Relaxed structures from a DFT study of these cases, among others:
- the reaction HfH3* + F* + H2(g) → HfH4* + HF(g) at the added Hf atom (originally bonded to 6 F) on HfF4(100) with one added HfF4 unit
- the reaction HfH4* → HfH4(g) at the added Hf atom (originally bonded to 6 F) on HfF4(100) with one added HfF4 unit
- the reaction Hf* + 4 F* → HfF4(g) at the added Hf atom (originally bonded to 6 F) on HfF4(100) with one added HfF4 unit
- the reaction Hf* + 4 F* + 4 H2(g) → HfH4(g) + 4 HF(g) at the added Hf atom (originally bonded to 6 F) on HfF4(100) with one added HfF4 unit
- the etch reaction HfF4(s) + 4 H2(g) → HfH4(g) + 4 HF(g) of bulk HfF4 (C2/c)
- the reaction HfH3* + F* + SiH4(g) → HfH4* + SiH3F(g) at the added Hf atom (originally bonded to 6 F) on HfF4(100) with one added HfF4 unit
- the reaction Hf* + 4 F* + 4 SiH4(g) → HfH4(g) + 4 SiH3F(g) at the added Hf atom (originally bonded to 6 F) on HfF4(100) with one added HfF4 unit
- the added Hf atom (originally bonded to 6 F) carrying 3 H (the surface has 3 F fewer) on HfF4(100) with one added HfF4 unit

They can include metastable forms and reference structures, such as a clean host or a free molecule. Learned potentials proposed many of the starting structures, and made any amorphous part.

A slab (F128H4Hf33), relaxed in r2SCAN+rVV10 with the first 54 atoms held:
165
Lattice="12.5099 0 0 -3.1301 12.1119 0 0 0 35" pbc="T T F"
F 6.862 3.337 6
F -0.847 4.198 6.009
F -0.958 9.393 6
F 3.844 10.254 6.009
F 12.185 1.041 6.611
F 3.534 3.062 6.595
F 4.365 7.097 6.611
F 8.224 9.118 6.595
F 9.27 5.714 6.898
F 1.45 11.769 6.898
F 7.005 0.626 7.086
F -0.815 6.682 7.086
F 9.272 3.13 7.294
F 1.452 9.186 7.294
Hf 7.364 2.529 7.61
Hf 10.753 4.718 7.566
Hf -0.456 8.585 7.61
Hf 2.933 10.774 7.566
F 1.586 2.205 8.095
F 6.276 8.261 8.095
F 4.196 5.037 8.199
F 8.885 11.093 8.199
F 5.468 2.561 8.308
F 10.158 8.617 8.308
F 11.482 2.902 8.389
F 3.661 8.958 8.389
Hf -0.117 1.059 8.47
Hf 3.429 3.119 8.461
Hf 4.573 7.115 8.47
Hf 8.118 9.175 8.461
F 7.421 4.031 8.985
F -0.319 5.206 9.028
F -0.399 10.087 8.985
F 4.371 11.262 9.028
F 1.973 4.347 9.243
F 6.662 10.404 9.243
F 10.512 0.708 9.254
F 3.602 1.217 9.28
F 8.157 1.512 9.276
F 6.129 6.044 9.302
F 2.691 6.764 9.254
F 8.292 7.274 9.28
F 0.337 7.568 9.277
F -1.691 12.1 9.302
F 9.638 5.04 9.384
F 1.818 11.096 9.384
F 0.243 1.979 10.409
F 4.248 3.604 10.396
Hf 7.881 5.522 10.368
Hf 1.084 5.927 10.354
F 4.932 8.034 10.409
F 8.938 9.661 10.396
Hf 0.06 11.578 10.368
Hf 5.774 11.983 10.354
F 7.162 0.33 11.415
F 6.289 4.601 11.426
F 2.785 5.397 11.406
F -0.675 6.376 11.399
F 0.832 9.946 11.43
F -1.534 10.653 11.406
F 7.468 11.458 11.413
F 4.664 0.414 11.485
F 2.285 0.919 11.524
F 9.422 1.515 11.523
F 8.665 3.914 11.465
F 0.611 4.206 11.45
F 9.353 6.436 11.513
F 6.982 6.98 11.524
F 1.618 7.553 11.531
F 5.301 10.261 11.458
F 0 0.39 12.342
Hf 0.91 2.269 12.335
Hf 4.386 4.427 12.316
F 4.699 6.444 12.34
Hf 5.609 8.325 12.339
Hf 9.08 10.482 12.302
F 2.787 3.078 12.373
F 7.475 9.14 12.367
F 11.411 2.577 12.703
F 3.612 8.623 12.696
F 9.855 8.623 12.731
F 5.183 2.582 12.757
F 2.525 10.814 12.971
Hf 5.956 0.705 13.112
Hf 9.418 2.875 13.134
F 10.331 4.755 13.113
Hf 10.653 6.767 13.113
F -0.272 8.131 13.109
Hf 1.62 8.931 13.105
F 7.55 2.057 13.162
F 3.997 0.537 13.941
F 0.878 3.597 13.924
F 3.148 4.937 13.946
F -0.18 5.785 13.868
F 5.599 9.663 13.946
F -2.106 10.808 13.905
F 4.468 11.804 13.933
F 9.749 0.968 13.996
F 1.591 1.206 14.043
F 8.063 4.221 13.994
F 5.66 4.787 13.969
F 8.705 6.589 14.006
F 0.296 10.259 13.959
F 7.89 10.971 13.962
F 1.916 7.112 14.086
F 6.275 7.269 14.063
F 2.486 9.404 14.981
F 6.048 1.33 15.082
F 10.128 3.167 15.065
Hf 1.427 5.253 15.071
Hf 7.149 5.7 15.125
F -1.766 7.489 15.066
Hf 6.142 11.335 15.051
Hf -0.65 11.728 15.067
F 2.277 3.622 16.012
F 7.088 9.751 16.02
F 8.316 0.804 16.116
F -0.226 4.416 16.112
F 0.401 6.755 16.091
F -0.989 9.878 16.087
F 1.16 11.279 16.084
F 6.758 3.859 16.159
F 8.89 5.183 16.209
F 4.613 10.524 16.216
F -2.405 11.989 16.174
F 5.428 5.97 16.333
F 10.598 0.036 16.433
F 2.833 1.133 16.41
F 2.729 6.045 16.431
F 7.589 7.254 16.411
F 3.721 8.332 16.949
Hf 2.694 10.192 16.91
Hf 6.881 1.989 16.997
Hf 10.449 4.087 16.996
Hf -0.947 8.002 16.98
F 1.155 8.754 16.999
F 11.526 2.276 17.12
F 4.881 2.367 17.103
F 8.794 2.883 17.31
F 9.641 8.415 17.332
F 10.817 6.115 17.395
F 3.143 12.104 17.485
Hf 12.032 0.448 17.822
Hf 2.89 2.678 17.855
Hf 4.17 6.537 17.916
Hf 7.576 8.831 17.881
F 3.933 4.488 18.009
F 5.848 7.732 18.118
F 8.882 10.575 18.13
F 1.277 1.222 18.355
H 1.24 10.554 18.426
F 1.472 3.794 18.492
H -0.625 9.309 18.489
F 6.402 10.209 18.51
H -0.012 7.344 18.582
H 2.901 9.505 18.719
F 6.864 2.167 18.859
F 10.594 4.007 18.862
F 2.414 7.17 18.882
Hf 1.13 8.798 19.198
F 11.137 0.724 19.441
F 3.6 1.979 19.451
F 8.179 8.086 19.505
F 4.656 6.227 19.71
F 0.873 9.079 21.029

A slab (F128H4Hf33), relaxed in r2SCAN+rVV10 with the first 54 atoms held:
165
Lattice="12.5099 0 0 -3.1301 12.1119 0 0 0 35" pbc="T T F"
F 6.862 3.337 6
F -0.847 4.198 6.009
F -0.958 9.393 6
F 3.844 10.254 6.009
F 12.185 1.041 6.611
F 3.534 3.062 6.595
F 4.365 7.097 6.611
F 8.224 9.118 6.595
F 9.27 5.714 6.898
F 1.45 11.769 6.898
F 7.005 0.626 7.086
F -0.815 6.682 7.086
F 9.272 3.13 7.294
F 1.452 9.186 7.294
Hf 7.364 2.529 7.61
Hf 10.753 4.718 7.566
Hf -0.456 8.585 7.61
Hf 2.933 10.774 7.566
F 1.586 2.205 8.095
F 6.276 8.261 8.095
F 4.196 5.037 8.199
F 8.885 11.093 8.199
F 5.468 2.561 8.308
F 10.158 8.617 8.308
F 11.482 2.902 8.389
F 3.661 8.958 8.389
Hf -0.117 1.059 8.47
Hf 3.429 3.119 8.461
Hf 4.573 7.115 8.47
Hf 8.118 9.175 8.461
F 7.421 4.031 8.985
F -0.319 5.206 9.028
F -0.399 10.087 8.985
F 4.371 11.262 9.028
F 1.973 4.347 9.243
F 6.662 10.404 9.243
F 10.512 0.708 9.254
F 3.602 1.217 9.28
F 8.157 1.512 9.276
F 6.129 6.044 9.302
F 2.691 6.764 9.254
F 8.292 7.274 9.28
F 0.337 7.568 9.277
F -1.691 12.1 9.302
F 9.638 5.04 9.384
F 1.818 11.096 9.384
F 0.243 1.979 10.409
F 4.248 3.604 10.396
Hf 7.881 5.522 10.368
Hf 1.084 5.927 10.354
F 4.932 8.034 10.409
F 8.938 9.661 10.396
Hf 0.06 11.578 10.368
Hf 5.774 11.983 10.354
F 7.174 0.307 11.428
F 6.274 4.607 11.409
F 2.771 5.403 11.44
F -0.657 6.4 11.419
F 0.886 9.933 11.411
F 5.283 10.242 11.434
F -1.511 10.625 11.384
F 7.434 11.435 11.43
F 4.692 0.358 11.491
F 2.3 0.927 11.512
F 9.458 1.525 11.524
F 8.644 3.928 11.488
F 0.609 4.217 11.481
F 9.358 6.463 11.488
F 6.975 6.972 11.525
F 1.605 7.57 11.517
F -0.019 0.391 12.245
Hf 0.92 2.263 12.347
Hf 4.385 4.421 12.317
Hf 5.608 8.326 12.33
Hf 9.087 10.487 12.293
F 2.787 3.09 12.376
F 4.689 6.435 12.356
F 7.484 9.127 12.367
F 5.204 2.581 12.695
F 3.607 8.605 12.746
F 11.448 2.586 12.759
F 9.861 8.623 12.782
Hf 5.956 0.711 13.127
F 7.564 2.066 13.101
Hf 9.436 2.873 13.14
F 10.326 4.761 13.054
Hf 10.638 6.759 13.112
Hf 1.601 8.933 13.094
F 2.586 10.786 13.095
F -0.272 8.121 13.215
F 0.331 10.369 13.816
F -2.125 10.881 13.825
F 4.031 0.625 13.897
F 5.709 4.749 13.931
F -0.17 5.753 13.883
F 8.619 6.548 13.935
F 5.603 9.698 13.892
F 9.757 1.011 14.047
F 1.549 1.208 13.986
F 0.963 3.605 14.03
F 1.946 7.01 13.972
F 7.884 10.981 13.955
F 4.491 11.868 13.976
F 8.089 4.143 14.1
F 3.195 4.847 14.07
F 6.251 7.282 14.059
F 10.216 3.273 15.041
F 6.124 1.479 15.081
Hf 1.42 5.319 15.068
Hf 7.136 5.685 15.101
F -1.839 7.168 15.094
F 2.303 9.161 15.115
Hf 6.17 11.321 15.051
Hf -0.645 11.718 15.082
F -1.084 9.581 15.546
F 1.442 11.409 15.827
F 7 9.698 16.007
F 2.899 1.37 16.09
F 0.519 7.032 16.129
F 4.513 10.379 16.073
F -2.479 12.046 16.056
F 8.372 0.717 16.194
F -0.181 4.567 16.193
F 8.902 5.268 16.247
F 5.324 6.022 16.155
F 6.717 3.926 16.261
F 10.636 0.001 16.409
F 2.772 6.243 16.375
F 2.196 3.847 16.455
F 7.41 7.214 16.451
Hf -1.051 8.122 16.933
Hf 2.646 10.227 16.857
H -0.525 11.365 16.914
Hf 6.995 1.994 16.977
Hf 10.475 4.158 16.994
F 11.396 2.29 17.078
F 9.454 8.354 17.12
H 0.703 9.456 17.128
F 4.977 2.294 17.235
F 8.813 2.925 17.22
F 3.226 12.11 17.413
F -1.583 6.183 17.517
F 3.447 8.435 17.51
Hf 12.107 0.453 17.803
Hf 3.059 2.524 17.834
Hf 4.141 6.479 17.831
H -1.508 9.732 17.812
F 1.12 1.882 17.944
Hf 7.467 8.755 17.878
F 4.118 4.484 17.994
F 8.482 10.538 18.067
F 5.866 7.259 18.415
F 5.955 9.81 18.412
F 3.511 0.61 18.6
H -0.243 8.413 18.706
F 1.924 10.453 18.749
Hf -0.189 10.626 18.726
F 6.974 2.12 18.851
F 10.546 4.028 18.861
F -1.989 11.701 18.875
F 11.098 0.813 19.343
F 3.176 6.525 19.439
F 8.186 8.113 19.496
F 2.787 3.013 19.629
F -0.392 10.419 20.587
